the reaction CH3C(O)CHC(CH2)O* + O* → CH2C(O)CHC(CH2)O* + OH* on Mo(111) by r2SCAN+rVV10//rev-vdW-DF2 (remark: not checked against measurements) => ΔE_rxn (species adsorbed separately) 0.19 eV
SiBr₂Cl(ads) → SiBrCl(ads) + Br(ads) on Si-terminated NbSi₂(101̄2) by RPBE//rev-vdW-DF2 (remark: not checked against measurements) => ΔE_rxn (species adsorbed separately) -0.34 eV